Computed values

## reaction Al(Me-amd)(CH3)2* → Al(Me-amd)(CH3)* + CH3* on Ru(0001), Me-amd: N,N'-dimethylacetamidinate
harmonic transition-state theory on optB88-vdW//rev-vdW-DF2 results
remark: the same calculation in rev-vdW-DF2 missed its lab check on barriers
log10 of the site-normalized backward rate constant in s⁻¹ at unit coverages, 300 °C: 7.2
common logarithm of the reaction probability per molecule striking the surface from the gas at 300 °C: 0.0

## reaction MoCp(CO)2(NO)* + O* → Mo(cyclo[CCHCHCHCH])(CO)2(NO)* + OH* on Mo(110)
harmonic transition-state theory on rev-vdW-DF2 results
remark: this method missed its lab check on barriers; a ligand is bound by another atom than usual; a much lower path may exist; further bonds break past the saddle
log10 of the site-normalized backward rate constant in s⁻¹ at unit coverages, 300 °C: -1.5

## reaction Ti(N(CH3)2)2Cl* + AlH(CH3)2Cl* → TiH(N(CH3)2)2Cl* + Al(CH3)2Cl* on Al-terminated γ-TiAl(110)
harmonic transition-state theory on RPBE//rev-vdW-DF2 results
remark: the barrier may be far too high, as the path may not begin at the reactant's lowest pose
log10 of the site-normalized backward rate constant in s⁻¹ at unit coverages, 300 °C: 0.3

## surface reaction PtCl₂(CO)₂(ads) + SiI₃(ads) → PtCl(CO)₂(ads) + SiClI₃(ads) on Si-terminated PtSi(011) (lattice parameters b < a < c)
harmonic transition-state theory on RPBE//rev-vdW-DF2 results
remark: a bond is so stretched that an adsorbate may be little more than its pieces; a pose with a barely broken bond is lower; the path may rise further; only an estimate, as no saddle converged
log10 of the site-normalized backward rate constant in s⁻¹ at unit coverages, 300 °C: 12.0

## conversion of the adsorbed acetylacetonate complex Al(acac)Cl to Al(acac)* and Cl* on CoAl(110) terminated by a mixed aluminum–cobalt layer, acac: acetylacetonate
harmonic transition-state theory on optB88-vdW//rev-vdW-DF2 results
remark: the same calculation in rev-vdW-DF2 missed its lab check on barriers
log10 of the site-normalized backward rate constant in s⁻¹ at unit coverages, 300 °C: 10.5

## reaction Cu(hfac)* + H* → Cu* + Hhfac* on Al-terminated θ-CuAl2(001), Hhfac: hexafluoroacetylacetone (enol), hfac: hexafluoroacetylacetonate
harmonic transition-state theory on rev-vdW-DF2 results
remark: this method missed its lab check on barriers; the surface itself rearranges; a lower path, on which other bonds change too, may exist
log10 of the site-normalized backward rate constant in s⁻¹ at unit coverages, 300 °C: 4.3

## the reaction BO* → B* + O* on Si-terminated TaSi2(10-12)
harmonic transition-state theory on optB88-vdW//rev-vdW-DF2 results
remark: the same calculation in rev-vdW-DF2 missed its lab check on barriers; the surface itself rearranges
log10 of the site-normalized backward rate constant in s⁻¹ at unit coverages, 300 °C: 0.6

## H-transfer step from adsorbed CH₃CHCH₂ to the Cu(111) surface, CH₃CHCH₂* → CH₃CHCH* + H*
harmonic transition-state theory on RPBE//rev-vdW-DF2 results
log10 of the site-normalized backward rate constant in s⁻¹ at unit coverages, 300 °C: 7.0
common logarithm of the reaction probability per molecule striking the surface from the gas at 300 °C: -17.9

## F-transfer step from adsorbed SiH₂F₂ to the Rh(211) surface, SiH₂F₂* → SiH₂F* + F*
harmonic transition-state theory on optB88-vdW//rev-vdW-DF2 results
remark: the same calculation in rev-vdW-DF2 missed its lab check on barriers; a bond is so stretched that an adsorbate may be little more than its pieces; it probably has a faster way to split; only an estimate, as no saddle converged; a reactant or product has no intact minimum
log10 of the site-normalized backward rate constant in s⁻¹ at unit coverages, 300 °C: 11.5

## conversion of adsorbed NH₃ and adsorbed fluorine into adsorbed NH₂ and adsorbed HF on Ir(211)
harmonic transition-state theory on rev-vdW-DF2 results
remark: this method missed its lab check on barriers
log10 of the site-normalized backward rate constant in s⁻¹ at unit coverages, 300 °C: 7.4

## the reaction cyclo[CH2CH2CH2CHCH]* → cyclo[CH2CH2CHCHCH]* + H* on Si-terminated CoSi2(111)
harmonic transition-state theory on RPBE//rev-vdW-DF2 results
log10 of the site-normalized backward rate constant in s⁻¹ at unit coverages, 300 °C: 9.0
common logarithm of the reaction probability per molecule striking the surface from the gas at 300 °C: -12.6

## *SiBrCl → *SiCl + *Br on t-MoSi₂(112) (tetragonal phase, Si-terminated)
harmonic transition-state theory on optB88-vdW//rev-vdW-DF2 results
remark: the same calculation in rev-vdW-DF2 missed its lab check on barriers; the surface itself rearranges
log10 of the site-normalized backward rate constant in s⁻¹ at unit coverages, 300 °C: 8.6